Compound & System & Method & Net Bader charge on the adsorbate [e] & Vacuum level shift on adsorption [eV] & Magnitude of the adsorbate's Hirshfeld spin moment [μB] \\
\hline
atomic Br adsorbed on bare anatase TiO2(101) & coverage 0.86 per nm² & r²SCAN+rVV10 & -0.09 & 0.05 & 0.74 \\